| crystal | space group | theory | cell volume per atom [A^3/atom] |
|---|---|---|---|
| ordered AlP0.5As0.5 | P-4m2 | GFN1-xTB (tight binding) | 21.4 |